Computed values

WMoC (space group Pnc2), under uniaxial strain of +1% in the [100] direction by DFT (PBEsol) => volume per atom 12 Å3/atom